[DFT (PBEsol)] Ar-doped Σ13 (431)[-111] symmetric tilt grain boundary in bcc Mo, 1 solute atom per 1.01 nm² (remark: only its sign in r2SCAN was checked against measurements): effect of solute on work of separation, per solute atom, Rice-Wang (positive = cohesion-enhancing, negative = embrittling), without solute rearrangement to other surface sites = -4.94 eV
[PBEsol ΔSCF on r2SCAN+rVV10 geometries] hydroxylated anatase TiO2(001), with 4.7 terminal OH per nm², C atom (in C8H19O3Ti; bonded to O and 3 C; one of 2 alike) of the adsorbed product of the step O-Ti(OtBu)3* + H2O → O-Ti(OH)(OtBu)2* + tBuOH (earlier: Ti(OtBu)4 binds at O-H and loses OtBu as tBuOH), coverage 0.78 per nm² (remark: not checked against measurements; the real surface's full reconstruction is left out; the product may have lower forms): core-level C 1s binding-energy shift (relative to C bonded to O and 3 C in gaseous Ti(OtBu)4) = 0.16 eV
[r2SCAN with HSE06 band edges] zinc-blende ZnS, Zn-site Fe, growth conditions chosen to minimise the dopant's formation energy, chemical potentials of 0 eV (Fe) and -0.85 eV (Zn) referenced to the elements (remark: not checked against measurements): formation energy at the VBM for charge state +1 = -0.82 eV, formation energy at the VBM for charge state 0 = 0.25 eV, formation energy at the VBM for charge state -1 = 3.13 eV, formation energy with the Fermi level at midgap = 0.25 eV
[DFT (PBEsol)] β-Si3N4(10-10) functionalized with NH2 at 4.5/nm² and NH at 4.5/nm², band of the rock of NH2 bonded to Si (4 modes per cell) at the reacting site before the step N-H* + Hf(NMe2)4 → N-Hf(NMe2)3* + HNMe2, cell covering 1.3 square nanometres (remark: not checked against measurements): infrared intensity per cell for polarization perpendicular to the surface = 0.5 km/mol
[TASK on r2SCAN geometries] ZnTe (F-43m) at a substitutional Li doping level of 2.8×10²⁰ cm⁻³ (Zn-site dopant fraction x = 1.56%), periodically arranged neutral impurities, cell dimensions from r2SCAN+rVV10 for the undoped crystal, no spin-orbit interaction (remark: the same calculation in HSE06 missed its lab check): optical band gap widening = 0.198 eV, hole optical mass = 0.525 m0, unscreened free-carrier plasma energy = 0.855 eV
[r2SCAN+rVV10] initially bare hexagonal La2O3(0001) after adsorption of 1.7 HF per nm², simulation cell with a 1.20 nm² cross-section parallel to the surface (remark: a rebuilt layer, which a real surface needn't reach): q_H from Bader charge analysis, averaged over added H with 1 O in the first coordination shell = 0.55 e, ⟨d(H–O)⟩ for added H bonded to 1 O = 0.962 Å
[DFT (PBEsol)] Zr at the Rh(111)‖3C-SiC(111) coincidence interface, SiC being Si-terminated, one impurity atom per 0.75 nm², near-coincidence match of 4:3 surface cells, in-plane rotation 30°, misfit accommodated by straining SiC 0.7% and 0.7% (remark: not checked against measurements; an idealized interface, with no sites tried inside the SiC): min E_seg vs. substitutional solute in bulk Rh (E_seg < 0: segregation favored) = -0.36 eV
[transition-state theory on rev-vdW-DF2//r2SCAN+rVV10] α-cristobalite SiO2(101) with 4.9 single silanols per nm², reaction O-H* + SiH3Cl → O-SiH3* + HCl (first ligand exchange), 1.63 nm² cell (remark: r2SCAN+rVV10 missed its lab check on barriers): lg(k/s⁻¹) for passage over the barrier from the adsorbed state at 300 °C = 4.6, lg(k/s⁻¹) for passage over the barrier from the adsorbed state at 400 °C = 5.6